[DD-RSH-CAM] monoclinic SnGe4O9 (C2): calculated direct band gap = 5.977 eV